Computed values

According to r2SCAN+rVV10, wurtzite-type GaN with strontium substituted on 16.7% and germanium on 16.7% of the cation sites (cell and ions relaxed to zero stress, single Ga<sub>32</sub>Sr<sub>8</sub>Ge<sub>8</sub>N<sub>48</sub> SQS cell) has a mean Born effective charge of nitrogen at right angles to the c axis of -2.72 e and a mean BEC of N along c of -2.79 e.

According to r2SCAN, an O atom (bonded to 4 In; 3.19 Å from the defect) at an O vacancy (charge 0; the missing O was bonded to 3 In; nearest metals In at 1.5 Å, In at 1.8 Å, In at 3.0 Å, In at 3.6 Å and In at 3.7 Å) in am-In<sub>2</sub>O<sub>3</sub> (remark: such values missed their lab check; a learned potential made the glass) has a C_Q (e²qQ/h) of ¹⁷O of 1.16 MHz and a η (EFG) of 0.86.

According to harmonic transition-state theory on r2SCAN+rVV10//rev-vdW-DF2, Ru(CH3)F4* → RuF4* + CH3* on Al-terminated RuAl(100) (remark: the same calculation in rev-vdW-DF2 missed its lab check on barriers; further bonds break past the saddle) has a log10(k<sub>1</sub>/s⁻¹), forward step, T = 200 °C of -14.9, a log10(k<sub>1</sub>/s⁻¹), forward step, T = 300 °C of -10.1, a log10(k<sub>1</sub>/s⁻¹), forward step, T = 400 °C of -6.7 and a log₁₀(k_−1/s⁻¹), reverse step, per site with θ = 1 for each reacting adsorbate, T = 300 °C of -12.6.

At the harmonic transition-state theory on rev-vdW-DF2 level, Zn(C<sub>2</sub>H<sub>5</sub>)_ads + IrF<sub>6</sub>_ads → Zn(C<sub>2</sub>H<sub>5</sub>)F_ads + IrF<sub>5</sub>_ads over Ir(111) (remark: this method missed its lab check on barriers) shows a log₁₀(k_−1/s⁻¹), reverse step, per site with θ = 1 for each reacting adsorbate, T = 300 °C of -1.4.

At the LAK ΔSCF on r2SCAN geometries level, an O atom (neighbours Ga at 1.80 Å (which has 4 O), Zn at 1.95 Å (4 O), In at 2.13 Å (5 O)) in InGaZnO<sub>4</sub> (amorphous, low density, 4.75 g/cm³) (melt-quench model no. 7, without defects) (remark: not checked against measurements; a learned potential made the glass) shows an O 1s core-level shift (CLS) from the mean O binding energy in the pristine film of -0.25 eV.

At the RPBE//r2SCAN+rVV10 level, the reaction PH3(g) → PH2* + H* (dissociative adsorption; PH2 goes to the Si atom and H to the C atom) at an atom of a step's edge and the lower terrace's nearest (bare C and bare Si) on otherwise H-covered 4H-SiC(0001) with bilayer steps (2.62 nm² cell) (remark: not checked against measurements) shows an adsorption energy of the reactant before it reacts (negative values mean binding) of -0.71 eV and an E(product) − E(separated reactants) of -2.71 eV.

According to PBE0-D3(BJ), gaseous TaCl5(NHMe2) has a permanent dipole moment of 4.82 D, a highest occupied molecular orbital (HOMO) energy of -8.45 eV, a computed HOMO–LUMO gap of 5.29 eV, a zero-point vibrational energy of 271.6 kJ mol⁻¹, a standard molar entropy at 298 K of 497 J/(mol K) and a harmonic wavenumber of the strongest infrared band of 352 1/cm.

According to scalar-relativistic r2SCAN, an isolated system of one neutral argon atom and one neutral potassium atom (most stable electronic state found) has a highest occupied one-electron energy level at an internuclear separation of 0.45 Å of -1.54 eV, a highest occupied one-electron energy level at an internuclear separation of 0.5 Å of -2.14 eV, a highest occupied one-electron energy level at an internuclear separation of 0.6 Å of -3.86 eV, a highest occupied one-electron energy level at an internuclear separation of 0.7 Å of -4.97 eV, a highest occupied one-electron energy level at an internuclear separation of 0.8 Å of -3.55 eV and a highest occupied one-electron energy level at an internuclear separation of 0.9 Å of -2.99 eV.